- IrCo (11-20) [R-3m], 5.2 Å film: LDA work function Φ 5.2 eV